Simulation summary

Q: What does r2SCAN give for interstitial He in Cu5Ge2 in Cmcm (remark: with one Cu atom pushed out of its site)?
A: The relaxation volume Ω_rel of an interstitial helium atom is 13.9 Å³.

Q: What does r2SCAN give for a He interstitial in Pd9GaSn2 in I4mm?
A: The relaxation volume Ω_rel of an interstitial helium atom is 12.9 Å³ and the difference in total cell magnetic moment (with minus without one interstitial He atom) is 0.00 Bohr magnetons.